| Compound | Symmetry | System | Theory | Remark | ⁶⁷Zn Fermi contact parameter a [MHz] | Axial hyperfine parameter b(⁶⁷Zn) (where A∥ = a + 2b) [MHz] |
|---|---|---|---|---|---|---|
| wurtzite ZnO | #186 | Zn-site Mn (Mn_Zn), charge +2, spin 3/2, about Cs symmetry, nucleus: Zn with 4 O at 1.94 to 2.13 Å, 3.28 Å from the atom with the most spin, mean of 3 alike | DD-PBE0 on HSE06 geometries | the isotropic part lacks core polarization | 1.97 | 0.20 |
| InGaZnO4 | P2/m | Ag on Ga's site, Ga and Zn ordered in rows, charge -1, spin 1/2, about Cs symmetry, nucleus: Zn with 5 O at 2.00 to 2.13 Å, 3.12 Å from the atom with the most spin, mean of 2 alike | PBEsol on HSE06 geometries | the isotropic part lacks core polarization | -4.96 | 0.20 |
| diamond cubic Si | - | Fe at an interstitial site next to a Zn substitutional (Fe_i–Zn_Si), charge -1, spin 3/2, about C3v symmetry, nucleus: Zn with 4 Si at 2.29 to 2.42 Å and 1 Fe at 2.46 Å, part of the defect, 2.46 Å from the atom with the most spin | HSE06 | the isotropic part lacks core polarization | -3.44 | -0.43 |